C15 TaCo₂ by BLYP => near-Fermi-level density of states (DOS, window half-width ≈ 0.2 eV) 1.424 states/eV per atom, DOS spin polarization near E_F -21.93 %, maximum local spin moment 0.381 μB
monoclinic C₂₆H₈F₄N₄S₂ [#14], at p = 0.5 GPa by r2SCAN+D3(BJ) (remark: doubtful) => conduction-band effective mass 1.70 m_e